Computed values

With ωB97M-V//ωB97X-D3(BJ), we obtain for the reactant complex of the gas-phase protolysis MgCp2 + N2H4 → Mg(NH2NH)Cp + CpH (singlet) (remark: not checked against measurements) a ΔH(298 K) relative to separated reactants of -41.9 kJ mol⁻¹.
Calculations on an H atom (of a hydroxyl; nearest O at 0.975 and 2.20 Å; its O has Ga at 2.03 Å (which has 5 O), Ga at 2.04 Å (5 O), Zn at 2.11 Å (4 O)) at an O vacancy holding two H (charge +2; as one H on metal and a hydroxyl; the missing O was bonded to 2 Ga and 1 Zn; nearest metals Zn at 1.7 Å, Ga at 1.8 Å, Ga at 3.1 Å, Ga at 3.3 Å and Ga at 3.3 Å) in amorphous oxide of Ga and Zn in the atomic ratio 2:1 with r2SCAN (remark: such values missed their lab check, which had only other elements; a learned potential made the glass; includes a lasting rearrangement of the glass) yield a ²H quadrupolar coupling constant (C_Q) of 0.269 MHz and an asymmetry parameter of the nuclear quadrupole interaction of 0.03.
Calculations on the OH⁻-induced splitting of the Si–N bond of the water-solvated silicon nitride cluster Si(OH)3-NHSiH3 (2 further explicit waters, etchant at 1 mol/L, associative path) with LC-ωPBE-D3(BJ)/SMD//B3LYP-D4 (remark: this method missed its lab check; in ωB97M-V/SMD it lies below a neighboring minimum, so is no barrier from that side) yield a Gibbs free energy of TS3 (Si-N bond cleavage and H transfer) relative to the separated reactants at 25 °C of 28.2 kJ mol⁻¹.
With HISS, we obtain for a substitutional In dopant adjacent to Fe at an interstitial site in silicon (Si) (net spin 4 μB at charge +1 and 3 μB at charge 0) (remark: such barriers missed their lab check, and real ones can be far lower) an activation barrier for capture of a hole at charge 0, Marcus model of 0.10 eV.
With LDA, we obtain for La,Ta co-doped antipolar orthorhombic Pbca Hf0.5Zr0.5O2 with 6.25% La and 6.25% Ta on the cation sites (clamped to the polar phase's (001) plane at +2% biaxial strain, in its own lowest orientation, one quasi-random Hf14Zr14La2Ta2O64 cell) (remark: not checked against measurements) a shortest cell edge in the pseudocubic setting of 4.920 angstrom, a middle pseudocubic lattice parameter of 5.135 angstrom and a max(apc, bpc, cpc) of 5.320 angstrom.
With PBE0-D3(BJ)/SMD//B3LYP-D4 with no outer waters, we obtain for the aqueous conversion of [TiCl2(OH)3(H2O)]²⁻ (distorted octahedral, doublet) to [TiCl2(OH)3]²⁻ (trigonal bipyramidal, doublet) (balanced by liquid water) (remark: not checked against measurements) a standard Gibbs free energy change at 25 °C of -15.0 kJ mol⁻¹.
With HSE06 on r2SCAN geometries, we obtain for an In atom (neighbours O at 2.06, 2.10, 2.14, 2.18 and 2.28 Å; nearest metal Ga at 3.06 Å; 3.8 Å from the defect) at an O vacancy holding one H (charge 0; as H on metal; the missing O was bonded to 4 In; nearest metals In at 2.0 Å, In at 2.3 Å, In at 2.4 Å, Ga at 3.4 Å and Ga at 3.6 Å) in amorphous oxide of In and Ga in the atomic ratio 1:2 (remark: not checked against measurements; a learned potential made the glass; it may ionize in a larger cell; this method's Ga and In couplings were 30 to 70% too small in two measured radicals; the isotropic part lacks core polarization; this form is never the stable one in HSE06) an isotropic part of the ¹¹⁵In hyperfine tensor of 372 MHz, a ¹¹⁵In A-tensor principal value (smallest by absolute value) of 371 MHz, a principal hyperfine parameter Aii of ¹¹⁵In (second largest in magnitude) of 371 MHz and a largest-magnitude principal value of the ¹¹⁵In hyperfine tensor of 374 MHz.
Calculations on N incorporated on the O sublattice adjacent to Y incorporated on the Zr sublattice in baddeleyite (zirconium dioxide) (charge +3, spin 1/2, on the O site with 3 Zr at a mean 2.09 Å, about C1 symmetry, nucleus: Zr with 7 O at 2.02 to 2.31 Å and 1 N at 2.62 Å, 2.62 Å from the atom with the most spin) with DD-PBE0 on HSE06 geometries (remark: the isotropic part lacks core polarization) yield a ⁹¹Zr dipolar hyperfine term T (A∥ = a_iso + 2T) of -1.09 MHz.
With PBEsol, we obtain for the band of the antisymmetric B-H stretch of BH2 bonded to two Ge (one mode per cell) at the reacting site after the step B2H6(g) → BH3* + BH3(g) (at the two atoms of one dimer (bare Ge and bare Ge)) on (2×1) Ge(001) with H termination everywhere else (2.6 nm² cell) (remark: the product may have lower forms) an avg. bond length (stretching bonds) of 1.208 angstrom.
Calculations on a C atom (bonded to H, 2 C and Mg; C-C 1.42 Å, C-Mg 2.33 Å; one of 5 alike) of intact adsorbed MgCp2 on dehydrated amorphous SiO2 with strained, exposed Si sites and 1.4 free OH/nm² (coverage 0.69 per nm²) with r2SCAN ΔSCF on r2SCAN+rVV10 geometries (remark: not checked against measurements; one small patch, and a learned potential made the glass; the surface is metastable, as it has a lower form; partly dissociated, with a bond stretched by over 18%; at best metastable, as a reacted form is lower) yield a C 1s CLS (zero at C attached to H, 2 C and Mg in gas-phase Mg(Cp)2) of 0.31 eV, an initial-state C 1s CLS vs. C bonded to H, 2 C and Mg in gas-phase MgCp2 of 0.94 eV and a final-state (screening) contribution to the C 1s binding-energy shift relative to C bonded to H, 2 C and Mg in gaseous MgCp2 of -0.63 eV.
With r2SCAN, we obtain for an O atom (bonded to 3 Ga; 3.50 Å from the defect) at an O vacancy (charge 0; the missing O was bonded to 3 Ga; nearest metals Ga at 1.5 Å, Ga at 1.7 Å, Ga at 2.9 Å, Ga at 3.0 Å and Zn at 3.5 Å) in amorphous oxide of Ga and Zn in the atomic ratio 5:1 (remark: such values missed their lab check; a learned potential made the glass) a C_Q(¹⁷O) of 6.68 MHz and an asymmetry parameter of the nuclear quadrupole interaction of 0.54.
Calculations on B incorporated on the Si sublattice adjacent to P incorporated on the Si sublattice in sinoite (disilicon dinitride oxide) (charge +1, spin 1/2, about C1 symmetry, nucleus: Si with 1 O at 1.60 Å and 3 N at 1.70 to 1.81 Å, 1.81 Å from the atom with the most spin) with DD-PBE0 on HSE06 geometries (remark: not fully relaxed) yield a Voronoi spin population of the atom of -0.003 electrons.
With HSE06-D3(BJ) on r2SCAN+rVV10 geometries, we obtain for an antiparallel bilayer of CdI2-type ZnBr2 on GaSe sliding from AbbA BaC to AbbA CbA stacking (sites lettered from the bottom, anions in capitals, strained to a common lattice) (remark: not checked against measurements) a change in the electrostatic potential step (top vacuum minus bottom vacuum) of 12.4 mV and a 2D switchable OOP polarization (half the absolute change in dipole moment per area) of 0.055 pC/m.
Calculations on the reaction Rh(MeCp)* + H* → Rh* + MeCpH* on Rh(100) (MeCpH: 1-methylcyclopentadiene) with harmonic transition-state theory on RPBE//rev-vdW-DF2 (remark: a ligand is bound by another atom than usual; an adsorbate's ring lies on the surface, and has nearly left its metal; the saddle is only one stage's, and another may be higher; the barrier may be far too high, as the path may not begin at the reactant's lowest pose; DFT didn't follow the whole path) yield a log10 k_fwd (s⁻¹ per site, unit coverages) at 200 °C of -1.0, a log10 k_fwd (s⁻¹ per site, unit coverages) at 300 °C of 1.5 and a log10 k_fwd (s⁻¹ per site, unit coverages) at 400 °C of 3.2.
With r2SCAN+rVV10, we obtain for the band of the O-H stretch of OH bonded to two Hf (2 modes per cell) at the reacting site before the step O-H* + HfCp2Cl2 → O-Hf(C5H5)2Cl* + HCl on hydroxylated monoclinic HfO2(-111) with terminal and bridging OH densities of 2.3 and 2.3 nm⁻² respectively (1.3 nm² cell) (remark: not checked against measurements; other bonds also changed, which the equation doesn't show) an IR intensity per cell with the field normal to the surface of 15 km/mol.
Calculations on Hf incorporated on the Y sublattice adjacent to N incorporated on the O sublattice in cubic yttria (space group Ia-3) (in its lowest form at each charge) with r2SCAN (remark: the supercell may bias an open shell's anisotropy; not checked against measurements) yield an algebraically smallest eigenvalue of Pij, the elastic dipole tensor, in the +1 charge state with EF at the valence-band edge (positive if the crystal expands) of -7.4 eV, an elastic dipole tensor, middle principal component, q = +1, EF at VBM, positive if the defect expands the lattice of -4.2 eV and a largest eigenvalue of the defect force-dipole tensor at charge +1, with the Fermi level at the valence band edge (positive when the defect expands the lattice) of -3.2 eV.